First-principles data

B3PW91 gives orthorhombic AlGa<sub>4</sub>InP<sub>6</sub> in Pmm2 (uniaxial [001] strain of +1%) a theoretical band gap of 2.63 eV.